a-InGaZnO₄ at a low density of 5.24 g/cm³, In atom (bonded to 5 O; 3.44 Å from the defect) at interstitial H (charge -1; as H on metal; nearest metals Ga at 1.6 Å, Zn at 1.8 Å, Ga at 3.0 Å, Zn at 3.2 Å and Ga at 3.3 Å)
functional: HSE06 on r2SCAN geometries
remark: such values missed their lab check, which had only other elements; a learned potential made the glass; usually not the lowest form at this charge
¹¹⁵In NQCC (C_Q): -206 MHz